First-principles data

the reaction acac* + CH3OH* → Hacac* + CH3O* on Rh(211), Hacac: acetylacetone (enol), acac: acetylacetonate / optB88-vdW//rev-vdW-DF2 (remark: the same calculation in rev-vdW-DF2 missed its lab check) / activation barrier from the separately adsorbed reactants 0.33 eV
the reaction Mo(N(CH3)2)4* + O* → Mo(CH3NCH2)(N(CH3)2)3* + OH* on Mo(110) precovered with 4.6 O per nm², 1.75 nm² cell / r2SCAN+rVV10//rev-vdW-DF2 (remark: the same calculation in rev-vdW-DF2 missed its lab check on clean surfaces' barriers) / activation barrier from the separately adsorbed reactants 1.35 eV
surface reaction Ir(CO)₃(ads) + AlH₃Cl(ads) → IrH(CO)₃(ads) + AlH₂Cl(ads) on Ir(111) / RPBE//rev-vdW-DF2 (remark: a bond is so stretched that an adsorbate may be little more than its pieces; an earlier saddle may be higher) / activation barrier from the separately adsorbed reactants 0.45 eV
surface reaction Al(CH₃)₃(ads) + RuOF₄(ads) → Al(CH₃)₃F(ads) + RuOF₃(ads) on Ru(0001) / r2SCAN+rVV10//rev-vdW-DF2 (remark: the same calculation in rev-vdW-DF2 missed its lab check; only an estimate, as no saddle converged; the top lies below the separated reactants or products) / activation barrier from the separately adsorbed reactants -0.43 eV
the reaction CHC(O)CHO* + O* → CHC(O)CO* + OH* on Cu(111) / r2SCAN+rVV10//rev-vdW-DF2 (remark: the same calculation in rev-vdW-DF2 missed its lab check) / activation barrier from the separately adsorbed reactants 0.96 eV
the reaction H2O* + O* → 2 OH* on W(110) / RPBE//rev-vdW-DF2 (remark: a lower minimum lies just before the saddle) / activation barrier from the separately adsorbed reactants 0.57 eV